Computed values

At the r²SCAN+SOC level, the (100) surface of ScRu2Ga2 (space group P4/mbm) (10.6 Å film) shows a work function of 4.5 eV.
According to GGA-PBEsol, SrRuSn3(100) surface (space group I4mm, no. 107) (4.8 Å thin film) has a work function of 3.9 eV.
At the vdW-DF2 level, ordered Ta0.5Nb0.5W0.5Mo1.5(100) surface (space group P2_1/m, no. 11) (13.5 Å thin film) shows a work function of 4.8 eV.
According to GGA-PBEsol, the (100) surface of Pt4CuAl3 (space group Fmmm) (4.0 Å film) has a work function of 4.9 eV.
According to GGA-PBEsol, the (101) surface of Pd4Si (space group P4/nbm) (9.1 Å film) has a work function of 4.9 eV.
At the r²SCAN level, Mg5Zn(10-10) surface (space group R32, no. 155) (4.6 Å thin film) shows a work function of 3.6 eV.
According to DFT-LDA, CuPtSb(001) surface (space group Cmce, no. 64) (6.4 Å thin film) has a work function of 4.8 eV.
According to PBEsol+SOC, Mn2Fe3Al4(10-10) surface (space group P-3m1, no. 164) (7.1 Å thin film) has a work function of 4.2 eV.